Simulation summary

Calculations on trigonal GeSi$_{5}$ [P3m1] (-1% [0001] uniaxial strain) with PET-OMAD-S (machine-learned potential) yield an average volume per atom of 20.3 Å3/atom. With r2SCAN, we obtain for orthorhombic ordered In$_{0.25}$Al$_{0.75}$P$_{0.5}$As$_{0.5}$ [Pmm2] (under uniaxial strain of +1.6% in the [100] direction, other dimensions fixed) a CBM effective mass of 0.30 mₑ. Calculations on monoclinic ordered NbAs$_{0.25}$P$_{0.75}$ [Cc] (Cc ordered phase, 50% dissimilar pairs) with PET-MAD-S 1.6 (machine-learned potential) yield an average volume per atom of 16.4 Å3/atom. Calculations on a 2D sheet of zirconium nitride bromide (ε$_{biax}$ = +2% in plane) with HSE06 yield an electron affinity of 4.34 eV. With LAK, we obtain for a 2D sheet of SnSSe an IP of 6.46 eV. With PBE, we obtain for B19 TiPd (+3% [010] uniaxial strain) a longest Pd–neighbour distance in the first coordination sphere of 2.928 Å and an avg. transverse strain ε$_{T}$ of -0.845 %. With LDA, we obtain for CuO2 [Fd-3m] a density of states within about 0.4 eV of the Fermi energy of 1.103 states/eV per atom and a largest local spin magnetic moment μ$_{spin}$ of 0.000 Bohr magnetons. Calculations on tetragonal Ba$_{2}$SrTi$_{3}$O$_{9}$ [P4mm] ((001) biaxial strain, ε = +0.8%) with rigid-ion Morse (force field) (remark: doubtful) yield an average volume per atom of 12.7 Å3/atom. With r2SCAN, we obtain for hexagonal NiCu [P$\bar{6}$m2] (remark: doubtful) a density of states within about 0.2 eV of the Fermi energy of 0.781 states/eV per atom. Calculations on Ca2LaCP [P4mm] (+0.75% biaxial strain in the (001) plane) with r2SCAN yield a lattice parameter a of 4.650 Å, a lattice parameter c of 5.965 Å, a theoretical density of 3.374 g cm⁻³, a mean nearest-neighbour (NN) spacing of 2.491 Å, a shortest La–neighbor distance in the first coordination shell of 2.249 Å and a longest La–neighbour distance in the first coordination sphere of 2.249 Å. With r2SCAN, we obtain for SiGe [P63/mmc] a formation energy of 0.46 eV/atom. With MACE-MPA-0+D3(BJ) (machine-learned potential), we obtain for tetradymite-type Sb$_{2}$SeTe$_{2}$ [R$\bar{3}$m] ((0001) biaxial strain, ε = +1.5%) a strain energy of 2.164 meV atom⁻¹ and an average in-plane stress (tensile positive) of 0.765 GPa. With rVV10, we obtain for hexagonal ScPbPBr$_{2}$ [P$\bar{6}$m2] an average volume per atom of 36.0 Å3/atom. With PET-MAD-S 1.6 (machine-learned potential), we obtain for monoclinic ordered Hf$_{0.5}$Zr$_{0.5}$Si$_{0.5}$Ge$_{0.5}$ [Pm] ((001) biaxial strain, ε = -2%) an average volume per atom of 17.5 Å3/atom. Calculations on cubic silicon nitride [Fd$\bar{3}$m] (at the lattice parameters of Ge$_{3}$N$_{4}$) with PBE yield a bulk elastic modulus of 107 GPa. In the lab, unstrained Si3N4 (β, P63/m) shows a bulk modulus of 236 GPa. Calculations on trigonal Pb$_{2}$Bi$_{2}$Se$_{5}$ [P$\bar{3}$m1] with PBEsol yield a calculated band gap of 0.30 eV.